(110) surface of molybdenum carrying 3.6 F per nm² on the terrace, etch step *MoF3 + *F → MoF4(g) (the Mo is an adatom, and takes F from the terrace), in-plane supercell area: 1.12 nm2; RPBE//r2SCAN+rVV10 (remark: not checked against measurements; the open-shell product is less sure); effective barrier including desorption, defined as the largest rise from any state to a later state: 2.55 eV
α-cristobalite SiO2(101) with 4.9 single silanols per nm², etch step (*O)3Si(OCH3) + HF(g) + H2O(g) → (*O)2SiF(OCH3) + *OH + H2O(g) (HF breaking the Si-O back bond, with H2O as the proton's relay), 1.63 nm² cell; rev-vdW-DF2//r2SCAN+rVV10 (remark: r2SCAN+rVV10 missed its lab check on barriers; a better way to the gas may need less); overall reaction barrier, taken as the greatest climb from any state to a later one on the energy profile including desorption: 1.74 eV
B in-diffusion at Si-terminated tetragonal MoSi2(112), 1.2 B atoms/nm², from the lowest-energy site within 2.15 Å below the surface to the lowest-energy site at a depth of 2.15–4.3 Å; r2SCAN+rVV10 on rescaled rev-vdW-DF2 geometries (remark: not checked against measurements; a lower route may have been missed); effective barrier for the overall process, ZPE not included: 1.60 eV
H in-diffusion at Si-terminated PtSi(011), axes b < a < c, 1.3 H atoms/nm², from its most stable site on the surface to that up to 2.37 Å deep; r2SCAN+rVV10 on rescaled rev-vdW-DF2 geometries (remark: not checked against measurements; run without spin, though it may be magnetic); effective barrier for the overall process, ZPE not included: 2.21 eV
Ge(100)-(2×1), OH + H on every dimer, non-alternating (all OH on the same side of the dimer row), reaction O-H* + Hf(NEtMe)4 → O-Hf(NEtMe)3* + HNEtMe (first ligand exchange), 1.28 nm² simulation cell; HSE06-D3(BJ)//r2SCAN+rVV10 (remark: r2SCAN+rVV10 missed its lab check on barriers; no saddle was found; the barrier from the intact adsorbed state is unknown); energetic span of the reaction path, desorption included (largest rise from any state to a later one): 0.56 eV
Nb(110) with 3.3 Cl per nm² on its terrace, etch step *NbCl2 + *Cl → NbCl3(g) (the Nb is an adatom, and takes Cl from the terrace), 1.23 nm² cell; r2SCAN+rVV10 (remark: not checked against measurements; the open-shell product is less sure); effective barrier including desorption, defined as the largest rise from any state to a later state: 5.67 eV
α-Al2O3(0001) slab with a fluorinated surface holding 15.3 F per nm², ligand transfer F* + Hacac → acac* + HF, which hands acac to a top Al atom (originally bonded to 3 O and 3 F), in-plane supercell area: 1.37 nm2; ωB97M-V//r2SCAN+rVV10 (remark: r2SCAN+rVV10 missed its lab check on barriers; a higher saddle may lie on the way; a lower path may exist; a surface atom is also pulled from its site; the product has a lower form; the saddle may be that of another motion); effective barrier including desorption, defined as the largest rise from any state to a later state: 2.86 eV
adsorbate-free Si(100)-p(2×2), buckled dimers, etch step (*Si)2(*SiF)SiF → the surface without it + SiF2(g) (SiF2 leaving, with its neighbour's F; once the site has reacted with 1 F2), in-plane supercell area: 1.18 nm2; rev-vdW-DF2//r2SCAN+rVV10 (remark: r2SCAN+rVV10 missed its lab check on barriers; for the first to leave a perfect terrace; it's only for a move to another site; other bonds change too; the saddle may be that of another motion); effective barrier including desorption, defined as the largest rise from any state to a later state: 4.08 eV
O penetration into Al3Sc(111) (Al/Sc termination), adsorbed oxygen at 10.3 atoms per nm² (9 per cell), only the most loosely bound atom leaving the adlayer, from its most favorable surface site to its most favorable site at most 2.15 Å below the surface; RPBE on rescaled rev-vdW-DF2 geometries (remark: not checked against measurements; the layer reconstructs the surface, and other reconstructions may be lower); effective barrier for the overall process, ZPE not included: 1.46 eV
outdiffusion of hydrogen at the Al3Ta(110) surface with Al termination, most weakly bound atom of a 10.0 atoms/nm² H adlayer (7 per cell), the rest remaining adsorbed, from its most stable site at a depth of 2.15–5 Å to its most stable subsurface site within 2.15 Å of the surface; RPBE on rescaled rev-vdW-DF2 geometries (remark: not checked against measurements; a lower route may have been missed); effective barrier for the overall process, ZPE not included: 0.95 eV
outdiffusion of boron at the RuAl(100) surface with Al termination, boron at 1.4 atoms/nm², resurfacing from the most favorable site at most 2.15 Å deep to the most favorable surface site; r2SCAN+rVV10 on rescaled rev-vdW-DF2 geometries (remark: not checked against measurements; metastable, as a structure with a displaced host atom lies lower); effective barrier for the overall process, ZPE not included: 1.01 eV
amorphous InGaZnO4 (6.9 OH/nm²), etch step *In + *OH + HCl(g) + H2O(g) → *In-Cl + H2O(g) + H2O(g) (HCl turning OH into H2O, with H2O as the proton's relay, with its Cl going to In), in-plane supercell area: 1.16 nm2; rev-vdW-DF2//r2SCAN+rVV10 (remark: not checked against measurements; no saddle was found; one patch of a glass that a learned potential made; the barrier from the intact adsorbed state is unknown; the surface is metastable, as it has a lower form); effective barrier including desorption, defined as the largest rise from any state to a later state: 1.03 eV